DFT results

rev-vdW-DF2 run on 1T-HfSe2 finished: mean lattice thermal conductivity at 300 K = 7.656 W/(m K), lattice thermal conductivity across the c axis at 300 K = 10.36 W/(m K), mean lattice thermal conductivity at 300 K with a single isotope of each element = 7.736 W/(m K)
PET-OMat-S (machine-learned potential) run on Co2CuTi3 (space group P4/mmm, No. 123) finished: lowest optical phonon at the zone centre (negative if imaginary) = 84.31 cm⁻¹
HSE06 run on Na2MnSnI6 (space group R3) finished: computed band gap = 2.62 eV
SCAN run on CScY (space group P2/m, No. 10), +1.6% strain applied along the [010] axis finished: density of states within about 0.2 eV of the Fermi level = 0.772 states/eV per atom